First-principles data

## Sn$_{2}$Ag$_{2}$Ca (Fmmm)
r²SCAN results
cell parameter a: 6.415 Å
b-axis length: 6.403 Å
unit-cell edge length c: 11.92 Å
crystal density: 6.688 g/cm3
mean nearest-neighbour distance: 2.913 Å
average distance from Ca to its 16 nearest neighbors: 3.617 Å

## TaNaOCl$_{4}$ (C2), -2.4% biaxial strain parallel to (100)
rVV10 results
remark: doubtful
cell parameter a: 12.45 Å

## Ag$_{2}$BaSiS$_{2}$Te$_{2}$ (C2), +2.4% biaxial strain parallel to (001)
HSE results
cell parameter a: 10.14 Å
b-axis length: 8.596 Å
unit-cell edge length c: 7.084 Å
crystal density: 5.004 g/cm3
mean nearest-neighbour distance: 2.501 Å
shortest bond length from Si to its first coordination sphere: 2.119 Å

## Ti3In (I4/mmm)
r²SCAN results
cell parameter a: 4.052 Å
unit-cell edge length c: 8.771 Å
crystal density: 5.961 g/cm3
mean nearest-neighbour distance: 2.865 Å
shortest bond length from Ti to its first coordination sphere: 2.865 Å
maximum first-shell bond length around titanium: 2.985 Å